Simulation summary

DFT-PBE predicts that an ultrathin sheet of TiSnS4 (under -3% of biaxial strain in its plane) has a unit-cell edge length a of 3.446 Å, a lattice parameter b of 6.117 Å and a thickness between the outermost atoms of 2.995 Å. DFT-PBEsol gives the (111) surface of ordered Mg0.25Cd0.75 [Pm-3m, #221] (10.3 Å film) (remark: doubtful: it includes the strain energy of another functional's geometry) an E_surf of 0.60 J m-2. DFT-PBEsol predicts that the (11-20) surface of NbWCN [P3m1] (7.3 Å film) has an electronic DOS in a window of about ±0.2 eV centered on the Fermi energy of 0.574 states/eV per atom. CHGNet 0.3.0 (machine-learned potential) gives CuNi3 [Pm-3m] an atomic volume of 11.0 Å³ per atom. DFT-PBE gives a neutral H interstitial in wurtzite AlN [P63mc] (36-atom cell) a net magnetic moment of the simulation cell (spin only) of 1 μB and a largest atomic spin magnetic moment of 0.267 μB. PET-OMat-S (machine-learned potential) predicts that BiSb3SeTe5 [Cm] has a lowest Γ-point phonon frequency excluding acoustic modes (imaginary reported as negative) of 35.37 cm⁻¹. Experimentally, bulk Si3N4 (amorphous) has a band gap of 5.0 eV (approximate value). DFT-r2SCAN predicts that the (0001) surface of β-silicon nitride [P63/m, #176] (5.9 Å film) has a calculated band-gap energy of 2.68 eV. DFT-PBE predicts that the (001) surface of baddeleyite-type TaNO (10.3 Å film) has an IP of 6.92 eV. PET-MAD-S 1.6 (machine-learned potential) predicts that the Ir_Ru defect in TaRu2Al [P4/mmm, #123] (1 in 16) has a substitutional energy of -0.27 eV. DFT-PBEsol predicts that the (100) surface of NiAgIn4 [I422, #97] (13.6 Å film) (remark: doubtful: it includes the strain energy of another functional's geometry) has an E_surf of 0.71 J m-2. SevenNet-l3i5 (machine-learned potential) gives the (001) surface of Hf2Au [I4/mmm, #139] (5.8 Å film) an E_surf of 1.93 J m-2. DFT-r2SCAN predicts that WRuO4 [Cmmm, #65] has an electronic DOS in a window of about ±0.2 eV centered on the Fermi energy of 0.386 states/eV per atom.